Calculations on monoclinic CH₆N₅NaO₃ in C2/c, #15 with HSE06 yield a calculated band gap of 5.0 eV.
Calculations on Tl2SeO4 in P212121 with HSE06 yield a calculated band gap of 4.6 eV.
Calculations on VO3H in P21/m with HSE06 yield a calculated band gap of 3.5 eV.
With HSE06, we obtain for La3CrN5 in I4/mcm a calculated band gap of 1.2 eV.
Calculations on Rb2AgInCl6 double perovskite in Fm-3m with HSE06 yield a calculated band gap of 2.3 eV.
Calculations on Zr2NiRuBi2 in I-42d with HSE06 yield a calculated band gap of 0.7 eV.
With HSE06, we obtain for monoclinic NpPm₂Rb₂S₆ in C2/m, #12 (remark: 4f levels left out) a calculated band gap of 2.9 eV.
Calculations on RaLa2ZnS5 in I4/mcm with r²SCAN+rVV10 yield a calculated band gap of 1.8 eV.
Calculations on orthorhombic B₄Cr₂V in Immm, #71 with r2SCAN yield a calculated band gap of 0.0 eV.
With HSE06, we obtain for NaPuW2O8 in I-4 a calculated band gap of 3.0 eV.
Calculations on Suzuki-type Li6MgCl8 in Fm-3m with HSE06 yield a calculated band gap of 7.5 eV.
Calculations on orthorhombic CaPdY₂ in Cmcm, #63 with r2SCAN yield a calculated band gap of 0.0 eV.
With r²SCAN+rVV10, we obtain for monoclinic Ba₄I₃Rh in P2/c, #13 a calculated band gap of 0.0 eV.
Calculations on NaTlSrCl6 in P-31c with HSE06 yield a calculated band gap of 3.6 eV.
Calculations on monoclinic GeLi₂NpSe₄ in P2/m, #10 with HSE06 yield a calculated band gap of 1.0 eV.
Calculations on rhombohedral CeS₈Zr₄ in R-3m, #166 with HSE06 yield a calculated band gap of 0.0 eV.